crystal	symmetry	theory	formation energy referenced to the F-43m phases of TaPtAl and TaPtIn [meV atom⁻¹]
Ta2Pt2AlIn	P-4m2	r2SCAN+SOC	4.280